We ran DFT (r2SCAN) on lanthanum yttrium sulfide [Pnma, no. 62] and found that its average Bader volume per La atom is 20.3 Å3, its average Bader volume per Y atom is 14.6 Å3 and its average Bader volume per S atom is 27.5 Å3.
We ran DFT (r2SCAN) on YLa3 [I4/mmm, no. 139] and found that its La–La nearest-neighbor distance is 3.71 angstrom and its nearest-neighbour bond length d(La–Y) is 3.71 angstrom.
When Ca2BaSe3 [P-3m1, no. 164] is calculated with r2SCAN+rVV10, the ratio of bulk modulus to shear modulus is 1.59, the longitudinal sound velocity is 4.53 km/s, the S-wave velocity V_S is 2.65 km/s, the mean sound speed is 2.94 km/s, the Debye temperature (Θ_D) is 285 K and the minimum phonon thermal conductivity is 0.58 W/mK.
We ran DFT (r2SCAN) on MnW5Nb6 [Immm, no. 71] and found that its mean atomic volume is 16.7 Å^3/atom.
We ran DFT (r2SCAN) on NiMgGe3 [Cmmm, no. 65] and found that its nearest-neighbour bond length d(Ni–Ge) is 2.27 angstrom and its nearest-neighbour bond length d(Mg–Ni) is 3.02 angstrom.
We ran DFT (r2SCAN) on Ba3Lu2OsO9 [P-3m1] and found that its nearest-neighbour bond length d(Os–O) is 1.93 angstrom, its nearest-neighbour bond length d(Lu–O) is 2.11 angstrom and its nearest-neighbour bond length d(Ba–O) is 2.89 angstrom.
When Sc3As2Te [P6_3/mmc, no. 194] is calculated with DFT (r2SCAN), the volume-normalised absorption cross-section of a small spherical particle in water over 400–700 nm is 11 μm²/μm³ and the volume-normalised absorption cross-section of a small spherical particle in water over 700–1350 nm is 7.8 μm²/μm³.
When NiNbHf2 [P4/mmm, no. 123] is calculated with DFT (r2SCAN), the volume-normalised absorption cross-section of a small spherical particle in water over 400–700 nm is 17 μm²/μm³ and the volume-normalised absorption cross-section of a small spherical particle in water over 700–1350 nm is 3.4 μm²/μm³.
We ran DFT (r2SCAN) on HgGd [Pm-3m, no. 221] and found that its size of the spin moment per gadolinium atom with spin-orbit interaction included is 7.31 μB and its total m_s (with SOC) is 7.73 μB per formula unit.
When AlNi7As2Te2 [I4/mmm, no. 139] is calculated with DFT (r2SCAN), the nearest-neighbour bond length d(Ni–As) is 2.30 angstrom, the nearest-neighbour bond length d(Ni–Al) is 2.50 angstrom, the Ni–Ni nearest-neighbor distance is 2.50 angstrom and the nearest-neighbour bond length d(Ni–Te) is 2.57 angstrom.
We ran DFT (r2SCAN) on InAuSc4C2 [P-6m2, no. 187] and found that its mean atomic volume is 17.6 Å^3/atom.
When Sn7Ag2Ba3 [Cmmm, no. 65] is calculated with DFT (r2SCAN), the reflectivity for light of wavelength 450 nm is 53 %, the reflectivity for light of wavelength 550 nm is 57 %, the reflectivity for light of wavelength 633 nm is 60 % and the reflectivity for light of wavelength 650 nm is 61 %.
We ran DFT (r2SCAN) on Al2Ga9Mg [P4/mmm, no. 123] and found that its absorptive part of the interband relative permittivity at 0.5 eV is 215, its absorptive part of the interband relative permittivity at 0.75 eV is 189, its absorptive part of the interband relative permittivity at 1 eV is 108, its absorptive part of the interband relative permittivity at 1.25 eV is 69, its absorptive part of the interband relative permittivity at 1.5 eV is 36 and its absorptive part of the interband relative permittivity at 2 eV is 16.
We ran DFT (r2SCAN) on the 193Ir Mössbauer spectrum of InIr2Ta2 [P4/mbm, no. 127] and found that its Ir isomer shift relative to Ir metal is 1.35 mm/s.
When ScU3O10 [P-1] is calculated with r2SCAN+U, the EFG tensor eigenvalue V_zz for Sc is -5.45 ×10²¹ V/m², the EFG asymmetry (Sc) is 0.98, the Sc quadrupolar coupling constant C_Q (absolute value) is 29.0 MHz and the highest pure quadrupole resonance frequency of scandium is 5.57 MHz.
When InTcPa [C2/m, no. 12] is calculated with DFT (r2SCAN), the average partial charge on protactinium by Bader partitioning is 1.18 e, the average partial charge on technetium by Bader partitioning is -0.93 e and the average partial charge on indium by Bader partitioning is -0.25 e.
We ran DFT (r2SCAN) on YSiBO5 [P3_1, no. 144] and found that its dE_g/dP is 26.0 meV/GPa, its calculated dE_g/d ln V is -4.41 eV, its calculated rate of change of the minimum vertical gap with the natural logarithm of volume is -4.09 eV and its bulk modulus B is 170 GPa.
When AgSrTeBr [R-3m, no. 166] is calculated with r2SCAN+rVV10 shifted to the HSE06 gap, the zero-frequency electronic refractive index is 2.34, the high-frequency dielectric constant is 5.46, the RI at 589 nm is 2.52, the birefringence Δn at long wavelengths is 0.041, the Δn at 589 nm is 0.085 and the E_onset (direct absorption, α = 1/μm) is 2.54 eV.
When L12 AuAg3 is calculated with DFT (r2SCAN), the mean atomic volume is 17.3 Å^3/atom.
When AlGaAcH [P3m1, no. 156] is calculated with DFT (r2SCAN), the average partial charge on actinium by Bader partitioning is 1.67 e, the average partial charge on gallium by Bader partitioning is -2.12 e, the average partial charge on aluminum by Bader partitioning is 1.29 e and the average partial charge on hydrogen by Bader partitioning is -0.83 e.
We ran DFT (r2SCAN) on Ni5Cu2Ga2 [C2/m] and found that its shear modulus is 63.4 GPa, its Young's modulus E is 170 GPa, its transverse contraction ratio is 0.34, its density ρ is 9.12 g/cc, its bulk modulus B is 182 GPa and its universal anisotropy factor A_U is 2.2.
We ran DFT (r2SCAN) on Co5Fe11 [P4/mmm, no. 123] and found that its maximum ρλ over the transport axes is 11.2 ×10⁻¹⁶ Ω m² and its transport spin polarization is 76 %.
When ordered RhGa0.2Al0.8 [P4/mmm, no. 123] is calculated with DFT (r2SCAN), the average partial charge on rhodium by Bader partitioning is -1.80 e, the average partial charge on gallium by Bader partitioning is 0.65 e and the average partial charge on aluminum by Bader partitioning is 2.09 e.
When Hf4AlN2 [Cmcm] is calculated with DFT (r2SCAN), the absorptive part ε_2 of the interband dielectric function averaged from 800 to 2500 nm is 28.
We ran DFT (r2SCAN) on BaSr4Zn5 [P4/mmm] and found that its intraband plasma frequency is 4.41 eV, its √⟨v_F²⟩ is 5.97 ×10⁵ m/s, its product of resistivity and mean free path is 16.5 ×10⁻¹⁶ Ω m², its smallest intraband plasma frequency is 3.86 eV, its ħω_p (max) is 4.66 eV and its ρλ product along the best axis is 14.0 ×10⁻¹⁶ Ω m².
We ran DFT (r2SCAN) on Pd2ScLa [P4/mmm, no. 123] and found that its average partial charge on lanthanum by Bader partitioning is 1.25 e, its average partial charge on scandium by Bader partitioning is 1.61 e and its average partial charge on palladium by Bader partitioning is -1.43 e.
When InCs4Cl5 [I4, no. 79] is calculated with DFT (r2SCAN), the electronic band gap at the r2SCAN level without SOC is 3.95 eV.
When Tl2Zn(H2P2O7)2·2H2O [P-1, no. 2] is calculated with DFT (r2SCAN), the dE_g/dP is -6.4 meV/GPa, the calculated dE_g/d ln V is 0.14 eV, the calculated rate of change of the minimum vertical gap with the natural logarithm of volume is -0.15 eV and the bulk modulus B is 22.4 GPa.
When YRh2P2 [P4/nmm] is calculated with DFT (r2SCAN), the average Bader volume per Y atom is 14.5 Å3, the average Bader volume per Rh atom is 16.9 Å3 and the average Bader volume per P atom is 15.6 Å3.
When InZr4Se8 [R-3m] is calculated with r2SCAN+rVV10, the absorptive part ε_2 of the interband dielectric function averaged from 800 to 2500 nm is 4.2.
We ran hybrid DFT (HSE06) on YSnOS2 [P4/nmm] and found that its calculated band gap is 0.00 eV.
We ran DFT (r2SCAN) on Fr2KAmF6 [Fm-3m] and found that its ΔE_hull is 0.0 meV atom⁻¹, its density ρ is 6.17 g/cc and its energy of formation including the spin-orbit interaction is -3.353 eV/atom.